Simulation summary

We ran SevenNet-0 (machine-learned potential) on Mo substituting for Ti in Ti2Nb3Ge3 (P63/mcm) (1 in 8) and found that its substitution energy E_sub is 0.8 eV.
When an In dopant on a Pd site (InPd) in Ni4PdTi (F-43m, no. 216) (1 of 4 replaced) is calculated with GGA-PBEsol, the substitution energy E_sub is -0.4 eV.
We ran r2SCAN meta-GGA on a Cr dopant on a Ta site (CrTa) in α-ditantalum carbide (1 of 18 replaced) and found that its substitution energy E_sub is 1.9 eV.
When Rb substituting for K in KCuO (I4/mmm) (1 in 12) is calculated with HSE06 hybrid DFT (remark: doubtful: it includes the strain energy of another functional's geometry), the substitution energy E_sub is 0.1 eV.
When a Zr dopant on a La site (ZrLa) (site 1 of 2) in Sn4La3Ca3 (Amm2, no. 38) (1 of 9 replaced) is calculated with PET-OMAD-S (machine-learned potential), the substitution energy E_sub is 1.2 eV.
We ran LAK on a Bi dopant on a Te site (BiTe) (site 1 of 2) in InSbTe2 (R3m, no. 160) (1 of 14 replaced) (remark: doubtful: it includes the strain energy of another functional's geometry) and found that its substitution energy E_sub is 1.0 eV.
When Cu substituting for Ni in ZrFeNi4 (F-43m) (1 in 16) is calculated with r2SCAN meta-GGA, the substitution energy E_sub is 0.4 eV.
When an Au dopant on a Cu site (AuCu) in Al5CuTa2 (P4/mmm, no. 123) (1 of 4 replaced) is calculated with MACE-MPA-0 (machine-learned potential), the substitution energy E_sub is 0.2 eV.
When O substituting for N in Sc4SnBiN2 (P-6m2) (1 in 8) is calculated with GGA-PBEsol, the substitution energy E_sub is -1.8 eV.
When a Ti dopant on a Hf site (TiHf) (6-fold site) in Co4Hf3Ge4 (C2/m, no. 12) (1 of 9 replaced) is calculated with PET-OMat-S (machine-learned potential), the substitution energy E_sub is 0.4 eV.
We ran r2SCAN+D4 on a Sb dopant on a Hg site (SbHg) in HgCd5SeTe5 (P3m1, no. 156) (1 of 4 replaced) (remark: doubtful: it includes the strain energy of another functional's geometry) and found that its substitution energy E_sub is 1.7 eV.
We ran MACE-MPA-0+D3(BJ) (machine-learned potential) on a Ni dopant on a Cu site (NiCu) in stannite copper cadmium tin selenide (1 of 8 replaced) and found that its substitution energy E_sub is 0.3 eV.
We ran r2SCAN+rVV10 on Pb substituting for Ag in Cs2AgNbS4 (P-1) (1 in 4) (remark: doubtful: it includes the strain energy of another functional's geometry) and found that its substitution energy E_sub is 1.3 eV.
We ran GGA-PBEsol on a Sb dopant on an Al site (SbAl) in purple plague (gold dialuminide) (Fm-3m, no. 225) (1 of 16 replaced) and found that its substitution energy E_sub is 1.1 eV.
We ran HSE06 hybrid DFT on a Sb dopant on a Si site (SbSi) in silicon(IV) oxide (SiO2) (P6_322, no. 182) (1 of 12 replaced) (remark: doubtful: it includes the strain energy of another functional's geometry) and found that its substitution energy E_sub is 7.1 eV.
When a W dopant on a Mo site (WMo) in MoTa2 (C2/m, no. 12) (1 of 12 replaced) is calculated with r2SCAN meta-GGA, the substitution energy E_sub is 0.2 eV.
We ran GGA-PBEsol on Sr substituting for K (site 2 of 2) in K2LaYO4 (P2/m) (1 in 8) and found that its substitution energy E_sub is -0.2 eV.
When Au substituting for In (4-fold site) in MgLa2Zn4In3 (C222) (1 in 9) is calculated with r2SCAN+SOC, the substitution energy E_sub is 0.0 eV.
When an As dopant on a Sn site (AsSn) in SnPd4Ca2Si3 (P-4m2, no. 115) (1 of 4 replaced) is calculated with GGA-PBEsol, the substitution energy E_sub is -0.1 eV.
We ran MACE-MPA-0 (machine-learned potential) on a Cl dopant on a Se site (ClSe) (4-fold site) in Cd3PbSe2Te2 (Cm, no. 8) (1 of 8 replaced) and found that its substitution energy E_sub is -0.5 eV.
When a Li dopant on a Zn site (LiZn) in zinc tin antimonide (ZnSnSb2) (I-42d, no. 122) (1 of 8 replaced) is calculated with r2SCAN meta-GGA, the substitution energy E_sub is -0.1 eV.
We ran r2SCAN meta-GGA on an Ag dopant on a Rh site (AgRh) (site 1 of 2) in Al4CoRh2 (P4/mmm, no. 123) (1 of 8 replaced) and found that its substitution energy E_sub is 2.8 eV.
We ran GGA-PBEsol on Ge substituting for Al in LaGaAl (P63/mmc) (1 in 8) and found that its substitution energy E_sub is -0.8 eV.
When an Al dopant on a Hg site (AlHg) in HgCd3S3Se (R3m, no. 160) (1 of 4 replaced) is calculated with GGA-PBEsol, the substitution energy E_sub is -1.2 eV.
We ran HSE06 hybrid DFT on a Ni dopant on a Fe site (NiFe) in Rh4FeSi2 (R-3m, no. 166) (1 of 4 replaced) (remark: doubtful: it includes the strain energy of another functional's geometry) and found that its substitution energy E_sub is 0.4 eV.
When a Zr dopant on a Hf site (ZrHf) (9-fold site) in PtMoHf2Si2 (Pmn2_1, no. 31) (1 of 8 replaced) is calculated with r2SCAN+D3(BJ)-ATM, the substitution energy E_sub is -0.2 eV.
When a La dopant on a Ba site (LaBa) (next to 3 Ba, 12 Mg and 1 Sr) in Mg8SrBa3 (P3m1, no. 156) (1 of 9 replaced) is calculated with r2SCAN meta-GGA, the substitution energy E_sub is 0.1 eV.
When a C dopant on a N site (CN) (site 2 of 3) in AlGa2N3 (Cc, no. 9) (1 of 24 replaced) is calculated with DFT-LDA (remark: doubtful: it includes the strain energy of another functional's geometry), the substitution energy E_sub is 4.8 eV.
We ran GGA-PBEsol on a Pd dopant on a Cu site (PdCu) (site 2 of 2) in kesterite-type ZnCu2GeTe4 (1 of 8 replaced) and found that its substitution energy E_sub is 0.0 eV.
When Pt substituting for Co (site 1 of 2) in Ca3Co2O6 (R-3c) (1 in 8) is calculated with GGA-PBEsol, the substitution energy E_sub is 1.7 eV.
When an Au dopant on a Mg site (AuMg) (next to 2 Ga, 8 Mg and 2 Zn) in GaZnMg6 (Fmmm, no. 69) (1 of 24 replaced) is calculated with HSE06 hybrid DFT, the substitution energy E_sub is -0.9 eV.
We ran r2SCAN meta-GGA on a B dopant on a C site (BC) in strontium carbonate (SrCO3) (Imm2, no. 44) (1 of 8 replaced) and found that its substitution energy E_sub is -0.5 eV.